Simulation summary

rev-vdW-DF2 run on ordered Hf0.5Ti0.5S3, ultrathin sheet finished: E_mix (reference: HfS3 and TiS3 sheets of the same type) = 10.32 meV atom⁻¹
DFT (PBEsol) run on ordered Sc0.6In0.4N (C2/m), lead-on-indium substitution, 1 of 6 replaced (remark: doubtful) finished: net magnetic moment of the simulation cell (spin only) = 0.021 μB, maximum site-projected spin moment = 0.004 μB
DFT (r2SCAN) run on HfCo2 (Fd-3m), nickel-on-cobalt substitution, 1 of 16 replaced finished: electronic DOS in a window of about ±0.4 eV centered on the Fermi energy = 0.794 states/eV per atom, spin polarization ratio near the Fermi energy = -31.27 %, maximum site-projected spin moment = 1.281 μB
DFT (PBE) run on ordered Sn0.5Ge0.5 (Iba2) finished: cell volume per atom = 28 Å³ per atom
r2SCAN+D3(BJ)-ATM run on InGaPAs (Pmm2), neutral missing arsenic atom, 32-atom host supercell finished: net magnetic moment of the simulation cell (spin only) = 0.994 μB, maximum site-projected spin moment = 0.069 μB
PBEsol+D3(BJ) run on monoclinic KO3Cl (010), slab thickness = 11.2 Å finished: valence band maximum below the vacuum level = 6.8 eV
HSE06@PBE run on ordered Mg0.5Zn0.5F2 (100) (P-421m), slab thickness = 4.7 Å finished: E_vac − E_CBM = 3.8 eV
DFT (PBE) run on ordered Sn0.6Si0.2Ge0.2 (Pm) (remark: doubtful: it includes the strain energy of another functional's geometry) finished: mixing energy relative to Sn3Ge2 and Sn3Si2 in the Cm structure = 1.881 meV atom⁻¹
GFN1-xTB (tight binding) run on Ga4SbAs2P (P-42m) finished: cell volume per atom = 25 Å³ per atom
DFT (PBEsol) run on ScCo2Si2 (100) (I4/mmm), slab thickness = 7.5 Å finished: vacuum work function = 4.5 eV
DFT (PBE) run on InGaNAs (P3m1) (remark: doubtful: it includes the strain energy of another functional's geometry) finished: heat of formation = 0.2 eV atom⁻¹
DFT (PBE) run on NbMoS2Se2 (P3m1) (remark: doubtful) finished: electronic DOS in a window of about ±0.4 eV centered on the Fermi energy = 0.378 states/eV per atom
DFT (r2SCAN) run on Ca3PI3 (I4132), neutral Cu interstitial, 28-atom cell (remark: doubtful) finished: net magnetic moment of the simulation cell (spin only) = 0.300 μB, maximum site-projected spin moment = 0.013 μB
DFT (PBE) run on BaGe3 (R-3m) finished: cell volume per atom = 26 Å³ per atom
DFT (r2SCAN) run on L12 Pd3Fe (111), slab thickness = 4.4 Å finished: electronic DOS in a window of about ±0.2 eV centered on the Fermi energy = 0.906 states/eV per atom, spin polarization ratio near the Fermi energy = -59.95 %, maximum site-projected spin moment = 3.508 μB
DFT (PBEsol) run on GeSi2N4 (Pm), neutral missing silicon atom (site 4 of 4), 28-atom host supercell finished: net magnetic moment of the simulation cell (spin only) = 3.996 μB